- slab of hexagonal wurtzite Ga0.67Sc0.33N(0001) in contact on both sides with the (0001) surface of short-circuited titanium electrodes, 8-cation-layer film, minority cations ordered in zigzag chains, hcp-Ti electrodes strained to the film lattice, monodomain: HSE06 band edges on the r2SCAN+rVV10 line-up (remark: this method missed its lab check; an electrode reconstructed; an interface reacted) Φn (P pointing away from the interface) 1.33 eV, electron injection barrier at the electrode to which the polarization points 1.94 eV, hole barrier Φh at the interface with negative bound polarization charge 2.99 eV, hole injection barrier at the electrode to which the polarization points 2.38 eV
- wurtzite-phase Al0.67Sc0.33N (0001) layer between two grounded B-terminated ZrB2 (0001) contacts, 8-cation-layer monodomain film, minority cations ordered in zigzag chains, sharp interfaces, AlB2-structure ZrB2 electrodes strained to the film lattice: r2SCAN+rVV10 (remark: the same calculation in HSE06 missed its lab check) Φn (P pointing away from the interface) 1.21 eV, electron injection barrier at the electrode to which the polarization points 2.32 eV, hole barrier Φh at the interface with negative bound polarization charge 2.30 eV, hole injection barrier at the electrode to which the polarization points 1.19 eV
- short-circuited V(001)/BaTiO3(001)/V(001) capacitor with a tetragonal P4mm film, 16 cation planes thick, ending in TiO2 below and BaO above, bcc V strained to fit the film, abrupt single-domain model, polarized away from the top interface: r2SCAN+rVV10 (remark: the same calculation in HSE06 missed its lab check; the electrode is strained by up to 5.9%; carriers spilled into the film in r2SCAN+rVV10, so barriers and fields reflect a pinned band edge, not the interface) Φn (P pointing away from the interface) -0.39 eV, electron injection barrier at the electrode to which the polarization points -0.04 eV, hole barrier Φh at the interface with negative bound polarization charge 2.61 eV, hole injection barrier at the electrode to which the polarization points 2.26 eV
- (001)-oriented polar orthorhombic ZrO2 (space group Pca2_1) between short-circuited (110)-oriented tungsten electrodes, abrupt single-domain model, 6 cation planes across the film, bcc W lattice-matched to the film by strain, cubic fluorite as the polarization reference: r2SCAN+rVV10 (remark: the same calculation in HSE06 missed its lab check; the film is so thin that its interfaces distort its middle) Φn (P pointing away from the interface) 1.58 eV, electron injection barrier at the electrode to which the polarization points 1.74 eV, hole barrier Φh at the interface with negative bound polarization charge 2.87 eV, hole injection barrier at the electrode to which the polarization points 2.72 eV
- (0001)-oriented wurtzite Al0.67Sc0.33N between shorted (110)-oriented molybdenum electrodes, film thickness: 10 cation planes, alloy order: zigzag minority-cation chains, electrodes: bcc Mo strained to the film, interfaces: abrupt, single domain: TASK on r2SCAN+rVV10 geometries (remark: the same calculation in HSE06 missed its lab check) Φn (P pointing away from the interface) 1.35 eV, electron injection barrier at the electrode to which the polarization points 1.79 eV, hole barrier Φh at the interface with negative bound polarization charge 2.62 eV, hole injection barrier at the electrode to which the polarization points 2.18 eV
- short-circuited TiC(001)/BaTiO3(001)/TiC(001) heterostructure with BaTiO3 in the tetragonal P4mm phase, 17 cation planes thick, ending in TiO2, rock-salt TiC strained to fit the film, abrupt single-domain model: PBEsol with a finer k-mesh on r2SCAN+rVV10 geometries (remark: the same calculation in HSE06 missed its lab check; the electrode is strained by up to 8.2%; carriers spilled into the film in r2SCAN+rVV10, so barriers and fields reflect a pinned band edge, not the interface) Φn (P pointing away from the interface) 0.60 eV, electron injection barrier at the electrode to which the polarization points -0.20 eV, hole barrier Φh at the interface with negative bound polarization charge 1.20 eV, hole injection barrier at the electrode to which the polarization points 2.01 eV
- wurtzite-phase GaN (0001) layer between two grounded Zr-terminated ZrB2 (0001) contacts, idealized single-domain stack with sharp interfaces, film of 8 cation planes, its in-plane lattice imposed on ZrB2 (AlB2 prototype): HSE06 band edges on the r2SCAN+rVV10 line-up (remark: this method missed its lab check; carriers spilled into the film in r2SCAN+rVV10, so barriers and fields reflect a pinned band edge, not the interface; in GaN, electron barriers came out too high and hole barriers too low) Φn (P pointing away from the interface) -0.68 eV, electron injection barrier at the electrode to which the polarization points 0.99 eV, hole barrier Φh at the interface with negative bound polarization charge 3.90 eV, hole injection barrier at the electrode to which the polarization points 2.23 eV
- short-circuited Pd(001)/BaTiO3(001)/Pd(001) capacitor with a tetragonal P4mm film, 17 cation planes thick, ending in TiO2, fcc Pd strained to fit the film, abrupt single-domain model: RPBE on r2SCAN+rVV10 geometries (remark: the same calculation in HSE06 missed its lab check; carriers spilled into the film in r2SCAN+rVV10, so barriers and fields reflect a pinned band edge, not the interface) Φn (P pointing away from the interface) 0.33 eV, electron injection barrier at the electrode to which the polarization points -0.25 eV, hole barrier Φh at the interface with negative bound polarization charge 1.56 eV, hole injection barrier at the electrode to which the polarization points 2.14 eV
- short-circuited TiN(110)/wurtzite AlN(0001)/TiN(110) capacitor, 8-cation-layer monodomain film, abrupt interfaces, NaCl-type TiN strained to match: TASK on r2SCAN+rVV10 geometries (remark: the same calculation in HSE06 missed its lab check; the electrode is strained by up to 6.0%) Φn (P pointing away from the interface) 4.39 eV, electron injection barrier at the electrode to which the polarization points 2.83 eV, hole barrier Φh at the interface with negative bound polarization charge 1.58 eV, hole injection barrier at the electrode to which the polarization points 3.14 eV
- a shorted capacitor of wurtzite AlN (0001) between Ag(110) electrodes, 8 cation planes thick, fcc Ag strained to fit the film, abrupt single-domain model: PBEsol on r2SCAN+rVV10 geometries (remark: the same calculation in HSE06 missed its lab check; the electrode is strained by up to 7.0%; an electrode reconstructed) Φn (P pointing away from the interface) 3.39 eV, electron injection barrier at the electrode to which the polarization points 2.11 eV, hole barrier Φh at the interface with negative bound polarization charge 0.80 eV, hole injection barrier at the electrode to which the polarization points 2.07 eV
- a shorted capacitor of polar (Pca21) Hf0.5Zr0.5O2 (001) between W(110) electrodes, 8 cation planes thick, ordered alloy, bcc W strained to fit the film, abrupt single-domain model, polarization counted from cubic fluorite, with 1/2 O removed for each outermost cation at its top interface, polarized toward the top interface: RPBE on r2SCAN+rVV10 geometries (remark: the same calculation in HSE06 missed its lab check) Φn (P pointing away from the interface) 1.35 eV, electron injection barrier at the electrode to which the polarization points 0.92 eV, hole barrier Φh at the interface with negative bound polarization charge 2.81 eV, hole injection barrier at the electrode to which the polarization points 3.24 eV
- short-circuited SrVO3/BaTiO3/SrVO3 (001) capacitor with a tetragonal P4mm film and SrO-terminated electrodes, monodomain ferroelectric of 17 cation planes with TiO2 terminations, cubic-perovskite-type SrVO3 epitaxially strained to it, atomically sharp interfaces: spin-polarized r2SCAN+rVV10 on geometries relaxed without spin (remark: the same calculation in HSE06 missed its lab check; sensitive to spin; carriers spilled into the film in r2SCAN+rVV10, so barriers and fields reflect a pinned band edge, not the interface) Φn (P pointing away from the interface) 0.57 eV, electron injection barrier at the electrode to which the polarization points -0.32 eV, hole barrier Φh at the interface with negative bound polarization charge 1.65 eV, hole injection barrier at the electrode to which the polarization points 2.53 eV
- (0001)-oriented wurtzite AlN between shorted (110)-oriented copper electrodes, 8-cation-layer film, fcc Cu electrodes strained to the film's lattice, monodomain, sharp interfaces: PBEsol with a finer k-mesh on r2SCAN+rVV10 geometries (remark: the same calculation in HSE06 missed its lab check) Φn (P pointing away from the interface) 3.18 eV, electron injection barrier at the electrode to which the polarization points 2.12 eV, hole barrier Φh at the interface with negative bound polarization charge 1.00 eV, hole injection barrier at the electrode to which the polarization points 2.07 eV
- (100)-oriented t-ZrO2 (P42/nmc) between two molybdenum (110) electrodes shorted together, 8 cation planes thick, clamped to the polar phase's lattice, pseudocubic indices, fourfold axis in the plane along the polar phase's long axis, bcc Mo strained to fit the film, abrupt single-domain model: r2SCAN+rVV10 (remark: the same calculation in HSE06 missed its lab check) Schottky barrier for electrons, averaged over the two electrodes 0.88 eV, p-type SBH (average of both contacts) 3.75 eV
- shorted capacitor of wurtzite Al0.67Sc0.33N (0001) on Pt(111) and under Al(111), 8 cation planes thick, ordered alloy with zigzag chains of the rarer cation, fcc Pt and fcc Al strained to fit the film, abrupt single-domain model, polarized away from the top interface: LDA on r2SCAN+rVV10 geometries (remark: the same calculation in HSE06 missed its lab check; an electrode reconstructed) Φn (P pointing away from the interface) 0.79 eV, electron injection barrier at the electrode to which the polarization points 1.88 eV, hole barrier Φh at the interface with negative bound polarization charge 2.14 eV, hole injection barrier at the electrode to which the polarization points 1.05 eV
- short-circuited SrRuO3/BaTiO3/SrRuO3 (001) capacitor with a tetragonal P4mm film and RuO2-terminated electrodes, thickness 17 cation planes, terminated by BaO, in-plane biaxial strain -2%, SrRuO3 in the cubic perovskite structure strained to match the ferroelectric, abrupt junctions, single-domain state: PBEsol with a finer k-mesh on r2SCAN+rVV10 geometries (remark: the same calculation in HSE06 missed its lab check; sensitive to spin; carriers spilled into the film in r2SCAN+rVV10, so barriers and fields reflect a pinned band edge, not the interface) Φn (P pointing away from the interface) 0.99 eV, electron injection barrier at the electrode to which the polarization points -0.13 eV, hole barrier Φh at the interface with negative bound polarization charge 0.85 eV, hole injection barrier at the electrode to which the polarization points 1.98 eV